Calculated properties

Compound, Space group, Method, Remark, Calculated band gap [eV], experiment
triclinic C18H18ClNO, P-1, hybrid DFT (HSE06), -, 3.84, -
hexagonal Cu7P12S9Cl7, P6_3mc, DFT (r2SCAN), -, 1.70, -
monoclinic potassium calcium chloride K2CaCl6, C2/m, hybrid DFT (HSE06), -, 4.04, -
PtSnO4, I41md, hybrid DFT (HSE06), -, 2.62, -
monoclinic Cs2Rb3AtO6, C2/m, hybrid DFT (HSE06), -, 2.61, -
monoclinic samarium neptunium nitride Sm3NpN4, P2/c, hybrid DFT (HSE06), 4f levels left out, 0.00, -
tetragonal PuSe2 (plutonium diselenide), P4/nmm, hybrid DFT (HSE06), -, 0.00, -
tetragonal Ca2Ir4Ge3Si, P-4m2, hybrid DFT (HSE06), -, 0.00, -
orthorhombic La-Rh-Ga compound La3RhGa2, Pnma, DFT (r2SCAN), -, 0.00, -
orthorhombic BiF3 (bismuth trifluoride), Cmcm, hybrid DFT (HSE06), -, 6.40, -
zavaritskite (bismuth oxyfluoride), -, GW (G0W0@r²SCAN), -, 4.98, band gap 3.4 eV
Ba2Pd3SnSb4, P-4m2, r²SCAN+rVV10, -, 0.00, -